crystal & symmetry & case & method & remark & result \\
\hline
Pt5Ni4 & - & (001) film, about 8 Å thick ({210} on the underlying cubic axes), with Cu for the outermost Ni & GGA-PBEsol & - & computed band gap 0.0 eV \\
Co7Nb5Ta & R3m & - & GGA-PBEsol & - & density of states within about 0.4 eV of the Fermi level 1.272 states/eV per atom; shear modulus (Hill average) 110.9 GPa; Young's modulus (Hill average) 288.5 GPa; elastic constant C11 407.7 GPa; elastic constant C12 163.1 GPa; elastic constant C13 149.5 GPa \\
BiNiTe(110) surface & Pmn2_1 & 12.7 Å slab & r²SCAN & - & work function 4.5 eV \\
VTa2N3 & R32 & - & PET-MAD-S 1.6 (machine-learned potential) & - & shear modulus (Hill average) 215.7 GPa; Young's modulus (Hill average) 533.8 GPa; highest zone-centre vibration of the computed cell 618.4 cm⁻¹; energy of mixing from TaN and VN in the P-6m2 structure -9.452 meV/atom; Poisson's ratio (Hill average) 0.237; longitudinal speed of sound in a polycrystal 7.110 km/s \\
alpha-tin & - & substitutional ruthenium atom, sublattice concentration 1/32 & OFR2 & - & density of states within about 0.4 eV of the Fermi level 0.183 states/eV per atom \\
KCsS(100) surface & P4/nmm & 12.6 Å slab & GGA-PBEsol & - & computed smallest direct gap 1.789 eV \\
TaWMo2N4 & P-3m1 & neutral Ta vacancy, 32-atom cell, from the pure elements & LDA & doubtful: it includes the strain energy of another functional's geometry & formation energy 1.6 eV \\
AgAu3 & P6_3/mmc & neutral gold-site vacancy, silver-rich, 24 atoms/cell & LDA & - & formation energy 1.3 eV \\